Simulation summary

Formula  Space group  System  Method  Theoretical energy band gap [eV]
Sc<sub>3</sub>AlO  Pmmm  lattice fixed to that of Sc<sub>3</sub>InO  HISS  0.00
3R-InCuO<sub>2</sub>  -  -  HSE06 hybrid DFT  1.68